Computed values

## silver orthomolybdate (Cmcm)
r²SCAN+rVV10 results
shear modulus of elasticity: 10 GPa
E-modulus: 28 GPa

## Pt2MgSr2 (Immm)
r2SCAN results
volume per atom: 24.7 Å^3/atom

## HfVN2 (I41/amd)
r2SCAN results
calculated direct gap Eg^dir: 0.79 eV

## ThCuGeN (P4/nmm)
r2SCAN results
E_form: -1.00 eV per atom

## molybdic oxide (I-42d)
DD-r²SCANH with spin-orbit coupling results
calculated energy band gap: 4.06 eV
measured: MoO3 (α, orthorhombic): band gap 3.0 eV (bulk, approximate value)

## TaSi4N7 (F-43m)
HSE06 results
E_form: -0.99 eV per atom

## EuCo5 (P6/mmm)
r2SCAN results
net spin moment: 0.26 μB per atom

## Al9Ir3Sc2 (Cmcm)
r2SCAN results
crystal density: 6.80 g cm⁻³
signed distance to the hull of all other phases (positive above): -70 meV per atom
crystal binding energy relative to isolated atoms: 5.31 eV per atom
density of states at the Fermi level: 0.33 per eV per atom